Calculated properties

Compound; Symmetry; Case; Functional; Specific surface energy [J/m²]
LaRuB4; Pbam; (211) surface; r²SCAN; 1.95
In₂Au₂Pd₅; Cmcm; (0 0 1) surface plane; r²SCAN; 1.29